{"compound": "gaseous PtOF", "system": "name: fluorooxoplatinum", "method": "PBE0-D3(BJ)//ωB97X-D3(BJ)", "remark": "the doublet is spin-contaminated, so the true gap may differ much; a ground state's spin is unsure", "relative electronic energy of the doublet state (quartet = 0) [eV]": 0.05}
{"compound": "a-InGaZnO (In:Ga:Zn = 3:1:2)", "system": "36 In atoms, sample 7, generated by quenching, no defect introduced", "method": "r2SCAN with semicore states", "remark": "such values missed their lab check, which had only other elements; a learned potential made the glass", "mean absolute ¹¹⁵In quadrupolar coupling constant C_Q over all sites [MHz]": 232, "average magnitude of C_Q(¹¹⁵In) for the 13 In atoms bonded to 5 O [MHz]": 238, "average magnitude of C_Q(¹¹⁵In) for the 22 In atoms bonded to 6 O [MHz]": 226}
{"compound": "α-quartz SiO2", "space_group": "P3_221, #154", "system": "B_Si–Mg_Si, charge 0, C1 symmetry, local vibrational mode: the 4th highest of 4, in a phonon gap", "method": "r²SCAN", "remark": "its lab check passed, but had no case like this; may lie within the host's longitudinal optical band", "harmonic vibrational frequency shift on substituting ¹⁰B for the defect's ¹¹B [1/cm]": 6.0}
{"compound": "the reaction Mo(NH3)(OH)* → Mo(NH2)(OH)* + H* on Mo/N-terminated β-Mo2N(001)", "method": "harmonic transition-state theory on rev-vdW-DF2", "remark": "this method missed its lab check on barriers; the program warned about an electronic state", "300 °C reverse rate constant per site at unit coverages, log10(k/s⁻¹)": -2.3}
{"compound": "reaction 2 Ni(iPr-dad)2(g) + 1/2 Si2Cl6(g) → Ni2Si(s) + 2 iPr-dad(g) + 2 CH3CHCH2(g) + 2 CH2CCH2(g) + 4 HCN(g) + 5/2 H2(g) + 3 HCl(g)", "system": "iPr-dad: 1,4-diisopropyl-1,4-diazabutadiene", "method": "optB88-vdW//rev-vdW-DF2", "remark": "this method missed its lab check, putting depositions too far uphill", "ZPE-uncorrected reaction energy (electronic energies only) [eV]": 13.70, "ΔrG at 200 °C, pi = 1 bar for every gas [eV]": 1.85, "ΔrG at 300 °C, pi = 1 bar for every gas [eV]": -0.27, "ΔrG at 400 °C, pi = 1 bar for every gas [eV]": -2.39}
{"compound": "SiH(CH3)3/Mo(110)", "method": "detailed balance with unit sticking on r2SCAN+rVV10//rev-vdW-DF2", "remark": "the same calculation in rev-vdW-DF2 missed its lab check on binding energies; some starts fell apart, so it may be short-lived", "log10(k_des/s⁻¹) at 200 °C": 10.1, "log10(k_des/s⁻¹) at 300 °C": 11.0, "log10(k_des/s⁻¹) at 400 °C": 11.6}
{"compound": "amorphous In-Zn oxide (In:Zn = 1:5)", "system": "Zn atom (bonded to 5 O; to 4 O without the defect; 1.73 Å from the defect) at an O vacancy (charge +2; the missing O was bonded to 4 Zn; nearest metals Zn at 1.7 Å, Zn at 2.1 Å, Zn at 2.9 Å, Zn at 2.9 Å and Zn at 3.0 Å)", "method": "r²SCAN", "remark": "not checked against measurements; a learned potential made the glass; without the cell's charged background, about 0.2 eV higher per unit of positive charge; with the core hole its sign may differ", "initial-state Zn 1s core-level binding energy shift relative to the Zn average in the defect-free film [eV]": -0.22, "initial-state Zn 1s core-level shift (CLS) from the same atom's binding energy in the pristine structure [eV]": -0.09}
{"compound": "AlRu", "space_group": "Pm-3m, #221", "system": "B substituting for Ru in an off-center position", "method": "r²SCAN", "defect relaxation volume (216-site supercell) [Å3]": 2.1, "distance from the point-defect atom to the closest ruthenium atom [Å]": 2.10, "B defect-atom offset from the site center, Δr [Å]": 1.03, "QTAIM charge of the B defect atom [e]": -0.76}
{"compound": "a-InGaZnO (In:Ga:Zn = 4:2:3)", "system": "In atom (bonded to 5 O; 3.87 Å from the defect) at interstitial H (charge -1; as H on metal; nearest metals Zn at 1.8 Å, In at 1.9 Å, Zn at 3.0 Å, Zn at 3.1 Å and In at 3.2 Å)", "method": "HSE06 on r2SCAN geometries", "remark": "such values missed their lab check, which had only other elements; a learned potential made the glass; usually not the lowest form at this charge", "C_Q(¹¹⁵In) [MHz]": 187}
{"compound": "Si-centred dangling bond with C₃ back-bonds near the nitrogen-incorporated SiO2/4H-SiC polar-face interfaces", "system": "0.7 Å into the 4H-SiC from interface 1, the Si face, (0001), of 4H-SiC against nitrided SiO2", "method": "HSE06", "remark": "one site in one model; this method failed its lab check", "vertical (+1 → 0) level relative to the valence band maximum of 4H-SiC [eV]": 2.32, "structural relaxation energy after vertical charging, q = +1 to q = 0 [eV]": 0.79, "vertical (0 → +1) level relative to the valence band maximum of 4H-SiC [eV]": 0.60, "structural relaxation energy after vertical charging, q = 0 to q = +1 [eV]": 0.93, "mass-weighted displacement ΔQ between charge states +1 and 0 [amu^½ Å]": 1.9}
{"compound": "fcc Cu(111)/hcp Ru(0001) junction with 6.8 × 10¹⁴ F atoms/cm² at the interface", "system": "lower crystal first, 13:12 ratio of surface cells, max. strain 1.4%, 16° between close-packed directions of adjacent crystals", "method": "r²SCAN", "remark": "an idealized interface; a lower structure may exist", "fluorine net Bader charge per unit area [e/nm²]": -5.0}
{"compound": "amorphous InGaZnO4 (cooled at 270 K/ps)", "system": "O atom (bonded to 2 Ga and 1 Zn at 1.86 to 1.97 Å), defect-free, quenched sample 4", "method": "r2SCAN with semicore states", "remark": "such values missed their lab check; a learned potential made the glass", "electric quadrupole coupling constant C_Q of the O-17 nucleus [MHz]": 4.64}